Q: What does DFT-PBEsol give for ScNi6C2Te2 in Pm, No. 6 (biaxial ε_∥ = -1.2%, (100) plane)?
A: The a-axis lattice constant is 6.485 Å, the unit cell dimension b is 3.557 Å, the unit-cell parameter c is 6.950 Å, the density is 7.250 g/cm^3, the mean NN distance is 2.019 Å and the minimum distance from C to its nearest neighbors is 1.806 Å.